Calculated properties

When N6 Si2 Sr5 [C2/c, no. 15] (temp. 600 K) is calculated with DFT (r2SCAN), the lattice thermal conductivity is 1.1 W/m·K, the lattice thermal conductivity κl in the absence of isotopic disorder is 1.1 W/m·K, the lattice thermal conductivity κL for 100 nm grains is 1.0 W/m·K, the thermal diffusivity α (lattice only) is 0.47 mm²/s, the constant-volume volumetric heat capacity ρc_v is 2.31 MJ/(m³ K) and the heat-capacity-weighted relative anharmonic linewidth (% of phonon frequency) is 5.2.
We ran DFT (r2SCAN) on half-Heusler ThPtSn (temp. 300 K) and found that its lattice thermal conductivity is 4.1 W/m·K, its lattice thermal conductivity κl in the absence of isotopic disorder is 4.2 W/m·K, its lattice thermal conductivity κL for 100 nm grains is 2.9 W/m·K, its thermal diffusivity α (lattice only) is 2.6 mm²/s, its constant-volume volumetric heat capacity ρc_v is 1.55 MJ/(m³ K) and its heat-capacity-weighted relative anharmonic linewidth (% of phonon frequency) is 1.3.
We ran DFT (r2SCAN) on N2 Sc1 Y1 [R-3m, no. 166] (temp. 600 K) and found that its κL,a is 7.0 W/m·K, its LTC along the b-axis is 7.0 W/m·K and its c-axis phonon thermal conductivity kph is 6.9 W/m·K.
We ran r2SCAN+rVV10 on ordered Ga0.5Al0.5Sb0.5As0.5 [R3m, no. 160] (temp. 600 K) and found that its κL,a is 12 W/m·K, its LTC along the b-axis is 12 W/m·K and its c-axis phonon thermal conductivity kph is 12 W/m·K.
We ran DFT (r2SCAN) on KBaB5O9 [P21/c] (at 600 K) and found that its κL,a is 1.7 W/m·K, its LTC along the b-axis is 1.1 W/m·K and its c-axis phonon thermal conductivity kph is 0.77 W/m·K.
When Be17 Ca12 O29 [F-43m, no. 216] (temp. 600 K) is calculated with DFT (r2SCAN), the lattice thermal conductivity is 2.8 W/m·K, the lattice thermal conductivity κl in the absence of isotopic disorder is 2.8 W/m·K, the lattice thermal conductivity κL for 100 nm grains is 2.3 W/m·K, the thermal diffusivity α (lattice only) is 0.90 mm²/s, the constant-volume volumetric heat capacity ρc_v is 3.09 MJ/(m³ K) and the heat-capacity-weighted relative anharmonic linewidth (% of phonon frequency) is 4.2.
We ran r2SCAN+rVV10 on Pt1 S1 Se1 [P21/m, no. 11] (temp. 600 K) and found that its lattice thermal conductivity is 23 W/m·K, its lattice thermal conductivity κl in the absence of isotopic disorder is 23 W/m·K, its lattice thermal conductivity κL for 100 nm grains is 13 W/m·K, its thermal diffusivity α (lattice only) is 11 mm²/s, its constant-volume volumetric heat capacity ρc_v is 2.01 MJ/(m³ K) and its heat-capacity-weighted relative anharmonic linewidth (% of phonon frequency) is 0.78.
We ran DFT (r2SCAN) on Co1 H6 Li1 Rb2 [P-3m1, no. 164] (temp. 300 K) and found that its κL,a is 2.8 W/m·K, its LTC along the b-axis is 2.8 W/m·K and its c-axis phonon thermal conductivity kph is 6.5 W/m·K.
We ran DFT (r2SCAN) on Cu3VTe3S [R3m] (at 300 K) and found that its lattice thermal conductivity is 6.6 W/m·K, its lattice thermal conductivity κl in the absence of isotopic disorder is 6.7 W/m·K, its lattice thermal conductivity κL for 100 nm grains is 3.2 W/m·K, its thermal diffusivity α (lattice only) is 4.1 mm²/s, its constant-volume volumetric heat capacity ρc_v is 1.60 MJ/(m³ K) and its heat-capacity-weighted relative anharmonic linewidth (% of phonon frequency) is 1.2.
When Ga1 In1 Mg3 O6 [R3m, no. 160] (temp. 600 K) is calculated with DFT (r2SCAN), the lattice thermal conductivity is 10 W/m·K, the lattice thermal conductivity κl in the absence of isotopic disorder is 10 W/m·K, the lattice thermal conductivity κL for 100 nm grains is 7.0 W/m·K, the thermal diffusivity α (lattice only) is 3.1 mm²/s, the constant-volume volumetric heat capacity ρc_v is 3.26 MJ/(m³ K) and the heat-capacity-weighted relative anharmonic linewidth (% of phonon frequency) is 2.5.
When Ba1 Gd2 O4 [Fd-3m, no. 227] (temp. 300 K) is calculated with DFT (r2SCAN), the lattice thermal conductivity is 8.4 W/m·K, the lattice thermal conductivity κl in the absence of isotopic disorder is 8.4 W/m·K, the lattice thermal conductivity κL for 100 nm grains is 4.3 W/m·K, the thermal diffusivity α (lattice only) is 4.3 mm²/s, the constant-volume volumetric heat capacity ρc_v is 1.95 MJ/(m³ K) and the heat-capacity-weighted relative anharmonic linewidth (% of phonon frequency) is 2.7.
When Ba1 Mn1 S3 Sr1 [Pnma, no. 62] (temp. 600 K) is calculated with r2SCAN+rVV10, the lattice thermal conductivity is 1.3 W/m·K, the lattice thermal conductivity κl in the absence of isotopic disorder is 1.3 W/m·K, the lattice thermal conductivity κL for 100 nm grains is 1.1 W/m·K, the thermal diffusivity α (lattice only) is 0.81 mm²/s, the constant-volume volumetric heat capacity ρc_v is 1.61 MJ/(m³ K) and the heat-capacity-weighted relative anharmonic linewidth (% of phonon frequency) is 3.9.